compound  space group  case  functional  remark  ballistic conductance at -0.2 eV relative to the Fermi level [G₀]  ballistic conductance at -0.1 eV relative to the Fermi level [G₀]  ballistic conductance at +0.1 eV relative to the Fermi level [G₀]  ballistic conductance at +0.2 eV relative to the Fermi level [G₀]
NiSi  Pnma  free-standing 2.04 nm diameter [010] nanowire, 92 atoms per repeat, as Ni46Si46, 300 K, current along the wire  PBEsol on rescaled r2SCAN geometries  not checked against measurements  19.5  19.2  18.0  18.1
Al3Ir  P63/mmc  free-standing 0.92 nm diameter [10-10] nanowire, 32 atoms per repeat, as Al24Ir8, 300 K, current along the wire  PBEsol on rescaled r2SCAN geometries  not checked against measurements; partly reconstructed from the ideal cut  2.01  2.51  2.71  3.83